With HSE06 hybrid DFT, we obtain for a lithium substitutional on germanium (Li_Ge) in GeHf2 (I4/mcm, No. 140) (1/8 substitution) a substitution energy E_sub of 3.2 eV.
With rVV10, we obtain for Ge substituting for Sb in Sb2STe2 (R-3m) (1 in 14) a substitution energy E_sub of 0.4 eV.
Calculations on an aluminum substitutional on tin (Al_Sn) in La4Sn3 (I-43d, No. 220) (1/12 substitution) with BEEF-vdW (remark: doubtful: it includes the strain energy of another functional's geometry) yield a substitution energy E_sub of 1.5 eV.
With HSE06 hybrid DFT, we obtain for a mercury substitutional on indium (Hg_In) (2-fold site) in In3Ir (P4_2/mnm, No. 136) (1/24 substitution) a substitution energy E_sub of 0.0 eV.
With r²SCAN+SOC, we obtain for a zinc substitutional on aluminum (Zn_Al) (next to 8 Al, 2 Nb, 1 Ta and 1 W) in Al9NbTaW (Fmm2, No. 42) (1/27 substitution) a substitution energy E_sub of -0.1 eV.
Calculations on a lanthanum substitutional on titanium (La_Ti) in L12 Pt3Ti (1/8 substitution) with BEEF-vdW (remark: doubtful) yield a substitution energy E_sub of 0.2 eV.
With HSE06 hybrid DFT, we obtain for a silicon substitutional on indium (Si_In) (site 7 of 7) in As4In7P2Sb (Cm, No. 8) (1/21 substitution) (remark: doubtful: it includes the strain energy of another functional's geometry) a substitution energy E_sub of 1.5 eV.
Calculations on a gallium substitutional on zinc (Ga_Zn) in Al2Cu4TiZn (P4/mmm, No. 123) (1/4 substitution) with r2SCAN meta-GGA yield a substitution energy E_sub of 0.2 eV.
With r2SCAN meta-GGA, we obtain for a bismuth substitutional on antimony (Bi_Sb) (site 1 of 2) in AsSb3Sn2Zn2 (C2, No. 5) (1/12 substitution) a substitution energy E_sub of 0.3 eV.
Calculations on a chlorine substitutional on selenium (Cl_Se) (next to 1 Pt and 2 Sn) in PtSe6Sn2 (C2/m, No. 12) (1/18 substitution) with HSE06 hybrid DFT (remark: doubtful: it includes the strain energy of another functional's geometry) yield a substitution energy E_sub of 0.2 eV.
With BEEF-vdW, we obtain for a hafnium substitutional on scandium (Hf_Sc) in CuGa2Sc (P4/mmm, No. 123) (1/8 substitution) (remark: doubtful: it includes the strain energy of another functional's geometry) a substitution energy E_sub of 0.2 eV.
With DFT-LDA, we obtain for a gold substitutional on silicon (Au_Si) in CdI2-type S2Si (1/9 substitution) a substitution energy E_sub of 2.5 eV.
With r²SCAN+rVV10, we obtain for Fe substituting for V in CaV2O5 (Pmmn) (1 in 8) (remark: not the ground state; doubtful: it includes the strain energy of another functional's geometry) a substitution energy E_sub of 3.4 eV.
Calculations on a tungsten substitutional on titanium (W_Ti) (next to 5 C and 1 N) in CNNbTi (C2/m, No. 12) (1/12 substitution) with SevenNet-l3i5 (machine-learned potential) yield a substitution energy E_sub of 2.6 eV.
Calculations on I substituting for Te (site 4 of 5) in HfSeTe (Cm) (1 in 10) with HSE06+D3(BJ) yield a substitution energy E_sub of -0.4 eV.
Calculations on a cadmium substitutional on aluminum (Cd_Al) (12-fold site) in Ag2Al2Co (I4mm, No. 107) (1/10 substitution) with DFT (PBEsol) yield a substitution energy E_sub of 0.2 eV.